First-principles data

With r2SCAN+rVV10, we obtain for a freestanding (110)-oriented tetragonal Hf0.5Zr0.5O2 (P42/nmc) thin film with a thickness of 6 cation layers (indexed on a 3.6 × 3.6 × 5.2 Å cell, Hf and Zr in alternate planes, with 3 H2O taken up on each face per 26 Å² cell) (remark: not checked against measurements; some molecules are loosely bound and turn easily; sensitive to the arrangement of H) a magnitude of the difference between its faces' vacuum levels of 0.32 eV and a change in ionisation energy from the bare film (from the bulk band edge, mean of both faces) of -1.96 eV. With r2SCAN on r2SCAN+rVV10 geometries, we obtain for a freestanding (112)-oriented tetragonal HfO2 (P42/nmc) thin film with a thickness of 8 cation layers (indexed on a 3.6 × 3.6 × 5.2 Å cell, with 5 H2O taken up on each face per 36 Å² cell) (remark: not checked against measurements; the film left that phase as it relaxed, and what it became depends on the search; some molecules are loosely bound and turn easily; sensitive to the arrangement of H) a magnitude of the difference between its faces' vacuum levels of 0.01 eV. Calculations on a β-Ga2O3 film (C2/m phase, (100) orientation, free-standing, 6 cation layers) (indexed on a 12.2 × 3.0 × 5.8 Å cell, 2×1 cell, with 1 NH3 taken up on each face per 35 Å² cell) with PBEsol on r2SCAN+rVV10 geometries (remark: not checked against measurements; sensitive to the arrangement of H) yield a magnitude of the difference between its faces' vacuum levels of 0.00 eV. With PBEsol on r2SCAN+rVV10 geometries, we obtain for a free-standing (110) slab of monoclinic (P21/c) ZrO2 with 8 cation layers (with 5 H2O taken up on each face per 39 Å² cell) (remark: not checked against measurements; some molecules are loosely bound and turn easily; sensitive to the arrangement of H) a magnitude of the difference between its faces' vacuum levels of 0.00 eV. With r2SCAN on r2SCAN+rVV10 geometries, we obtain for a (100)-cut slab of alpha-PbO2-type SnO2 (Pbcn) with 6 cationic layers and vacuum on both sides (indexed on a 4.7 × 5.7 × 5.2 Å cell, with 2 HF taken up on each face per 30 Å² cell) (remark: not checked against measurements; sensitive to the arrangement of H) a magnitude of the difference between its faces' vacuum levels of 0.00 eV. Calculations on an unsupported ultrathin film of rutile-phase TiO2 (P42/mnm) consisting of 6 cation planes parallel to (101) (2×1 cell, with 1 H2O taken up on each face per 50 Å² cell) with PBEsol on r2SCAN+rVV10 geometries (remark: not checked against measurements; sensitive to the arrangement of H) yield a magnitude of the difference between its faces' vacuum levels of 0.00 eV. With r2SCAN+rVV10, we obtain for a freestanding (11-20)-oriented α-Al2O3 (corundum structure, R-3c) film 6 cation layers thick (indexed on a 4.8 × 4.8 × 13.0 Å cell, with 1 NH3 taken up on each face per 36 Å² cell) (remark: not checked against measurements; sensitive to the arrangement of H) a magnitude of the difference between its faces' vacuum levels of 0.00 eV and a change in ionisation energy from the bare film (from the bulk band edge, mean of both faces) of -2.13 eV. Calculations on a (11-20)-cut slab of B4 (wurtzite, P63mc) GaN with 10 cationic layers and vacuum on both sides (with 1 HF taken up on each face per 29 Å² cell) with r2SCAN on r2SCAN+rVV10 geometries (remark: not checked against measurements; sensitive to the arrangement of H) yield a magnitude of the difference between its faces' vacuum levels of 0.00 eV. With r2SCAN on r2SCAN+rVV10 geometries, we obtain for an unsupported MgO(110) film (NaCl structure, Fm-3m, 10 cation layers) (2×2 cell, with 2 HF taken up on each face per 50 Å² cell) (remark: not checked against measurements; sensitive to the arrangement of H) a magnitude of the difference between its faces' vacuum levels of 0.00 eV. Calculations on an unsupported ultrathin film of rutile-phase GeO2 (P42/mnm) consisting of 6 cation planes parallel to (101) (2×1 cell, with 1 H2O taken up on each face per 46 Å² cell) with r2SCAN+rVV10 (remark: not checked against measurements; sensitive to the arrangement of H) yield a magnitude of the difference between its faces' vacuum levels of 0.00 eV and a change in ionisation energy from the bare film (from the bulk band edge, mean of both faces) of 0.11 eV. Calculations on a (10-10)-cut slab of B4 (wurtzite, P63mc) ZnO with 6 cationic layers and vacuum on both sides (2×1 cell, with 2 HCl taken up on each face per 34 Å² cell) with r2SCAN+rVV10 (remark: not checked against measurements; sensitive to the arrangement of H) yield a magnitude of the difference between its faces' vacuum levels of 0.00 eV and a change in ionisation energy from the bare film (from the bulk band edge, mean of both faces) of 1.36 eV.